Formula & Method & Remark & Bond dissociation energy at 0 K [eV] \\
\hline
splitting of TiCl(g) into atomic titanium and atomic chlorine & B2GP-PLYP-D3(BJ)//ωB97X-D3(BJ) & not checked against measurements; a ground state's spin is unsure & 4.28 \\
the gas-phase dissociation Si(NMe2)2(NEtMe) → Si(NMe2)(NEtMe) + NMe2 & B2GP-PLYP-D3(BJ)//ωB97X-D3(BJ) & not checked against measurements & 2.01 \\
gas-phase dissociation LaCl2(NMe2) → LaCl(NMe2) + Cl & CCSD(T)//ωB97X-D3(BJ) & not checked against measurements & 5.31 \\
gas-phase dissociation Si(NMe2)2 → Si(NMe2) + NMe2 & ωB97M-V//ωB97X-D3(BJ) & not checked against measurements & 3.60 \\